Calculated properties

Calculations on gadolinium tungstate (Gd2W3O12) [Pba2] with r2SCAN yield an average partial charge on gadolinium by Bader partitioning of 2.31 e, an average partial charge on tungsten by Bader partitioning of 2.98 e and an average partial charge on oxygen by Bader partitioning of -1.13 e.
With r2SCAN, we obtain for SrInSn4 [Immm] a C11 of 80.2 GPa, a C12 of 18.9 GPa, a C13 of 37.2 GPa, a C22 of 73.6 GPa, a C23 of 17.0 GPa and a C33 of 59.2 GPa.
Calculations on Tl2ZrTe3 [P2_1/m] with r²SCAN+rVV10 yield an electric field gradient Vzz at Zr of -1.99 ×10²¹ V/m², a (Vxx − Vyy)/Vzz at the Zr site of 0.45, a modulus of the zirconium nuclear quadrupole coupling e²Qq/h of 8.48 MHz and a maximum zirconium nuclear quadrupole resonance (NQR) frequency of 2.45 MHz.
Calculations on HfNiSb [F-43m] with r2SCAN yield a reflectance dip wavelength of 720 nm and a reflectivity at the dip wavelength of 27 %.
With r2SCAN, we obtain for YZn2 [Fd-3m] an electric field gradient Vzz at Y of 0.00 ×10²¹ V/m², an electric field gradient Vzz at Zn of 2.98 ×10²¹ V/m², a (Vxx − Vyy)/Vzz at the Zn site of 0.00, a modulus of the zinc nuclear quadrupole coupling e²Qq/h of 8.80 MHz and a maximum zinc nuclear quadrupole resonance (NQR) frequency of 2.64 MHz.
With r2SCAN, we obtain for MgZr [P4/nmm] a modulus of the zirconium nuclear quadrupole coupling e²Qq/h of 6.30 MHz and a maximum zirconium nuclear quadrupole resonance (NQR) frequency of 1.89 MHz.
Calculations on ordered CsMg0.5Zn0.5P [Ibam] with r²SCAN+rVV10 yield a ⟨V_Bader⟩(Cs) of 35.9 Å³, a ⟨V_Bader⟩(Mg) of 6.5 Å³, a ⟨V_Bader⟩(Zn) of 14.7 Å³ and a ⟨V_Bader⟩(P) of 34.7 Å³.
With r2SCAN, we obtain for Ta4AlSiC2 [P-6m2] a 400–700 nm absorption cross section per volume of a sphere in water in the small-particle limit of 14 μm²/μm³ and a 700–1350 nm absorption cross section per volume of a sphere in water in the small-particle limit of 5.1 μm²/μm³.
With r2SCAN, we obtain for Ba7Au4Zn [Cm] a ρλ along the worst axis of 50.9 ×10⁻¹⁶ Ω m² and a transport spin polarisation of -1 %.
Calculations on GdNiAl2 [Cmcm] with r2SCAN yield a gadolinium site moment of 7.10 Bohr magnetons and a nickel site moment of -0.06 Bohr magnetons.
Calculations on Sc4TeS2 [Cmcm] with r2SCAN yield a Sc 3d electron count per atom (filled states) of 2.1, a Sc 3d-band center vs. EF (occupied states) of -2.48 eV, a Te 5s electron count per atom (filled states) of 1.7, a Te 5s-band center vs. EF (occupied states) of -13.01 eV, a Te 5p electron count per atom (filled states) of 4.6 and a Te 5p-band center vs. EF (occupied states) of -4.71 eV.
Calculations on RhS4 [P2_1/c] with r²SCAN+rVV10 yield an interband part of Im ε(ω) at a photon energy of 0.5 eV of 27, an interband part of Im ε(ω) at a photon energy of 0.75 eV of 13, an interband part of Im ε(ω) at a photon energy of 1 eV of 6.0, an interband part of Im ε(ω) at a photon energy of 1.25 eV of 3.3, an interband part of Im ε(ω) at a photon energy of 1.5 eV of 4.7 and an interband part of Im ε(ω) at a photon energy of 2 eV of 11.